Computed values

When SnSe [Fmm2, #42] (at 4 gigapascals) is calculated with rVV10, the density of states within about 0.2 eV of the Fermi level is 0.203 states/eV per atom and the mean Fermi velocity is 5.156 10⁵ m/s.